Calculated properties

| crystal | system | method | remark | result |
|---|---|---|---|---|
| F–H bond cleavage in adsorbed HF on Mo(110), leaving F* and H* | - | harmonic transition-state theory on RPBE//rev-vdW-DF2 | - | log10 of the forward rate constant in s⁻¹ (200 °C) 11.6; log10 of the forward rate constant in s⁻¹ (300 °C) 11.6; log10 of the forward rate constant in s⁻¹ (400 °C) 11.7; log10 of the backward rate constant in s⁻¹ (300 °C, per site at unit coverages) -0.2; log10 of the reaction probability per collision from the gas (300 °C) -2.1 |
| the reaction CH3C(O)NCH* + O* → CH3C(O)NC* + OH* on Ru(0001) | - | harmonic transition-state theory on rev-vdW-DF2 | this method missed its lab check on barriers | log10 of the forward rate constant in s⁻¹ (200 °C, per site at unit coverages) -3.0; log10 of the forward rate constant in s⁻¹ (300 °C, per site at unit coverages) 0.0; log10 of the forward rate constant in s⁻¹ (400 °C, per site at unit coverages) 2.1; log10 of the backward rate constant in s⁻¹ (300 °C, per site at unit coverages) 3.0 |
| reaction Rh(acac)(cod)* + H* → Rh(cod)* + Hacac* on Rh(111) | Hacac: acetylacetone (enol), acac: acetylacetonate, cod: 1,5-cyclooctadiene | harmonic transition-state theory on RPBE//rev-vdW-DF2 | the path may rise further; a lower path, on which other bonds change too, may exist; only an estimate, as no saddle converged | log10 of the forward rate constant in s⁻¹ (200 °C, per site at unit coverages) 1.6; log10 of the forward rate constant in s⁻¹ (300 °C, per site at unit coverages) 3.9; log10 of the forward rate constant in s⁻¹ (400 °C, per site at unit coverages) 5.6; log10 of the backward rate constant in s⁻¹ (300 °C, per site at unit coverages) 1.3 |
| reaction of adsorbed cyclo[CCCH$_2$CH$_2$CCHCH$_2$CH] with adsorbed O to adsorbed cyclo[CCCH$_2$CHCCHCH$_2$CH] and OH on Ir(111) | - | harmonic transition-state theory on rev-vdW-DF2 | this method missed its lab check on barriers; the barrier may be too low, as DFT didn't follow the whole path | log10 of the forward rate constant in s⁻¹ (200 °C, per site at unit coverages) -1.3; log10 of the forward rate constant in s⁻¹ (300 °C, per site at unit coverages) 1.2; log10 of the forward rate constant in s⁻¹ (400 °C, per site at unit coverages) 3.0; log10 of the backward rate constant in s⁻¹ (300 °C, per site at unit coverages) 3.7 |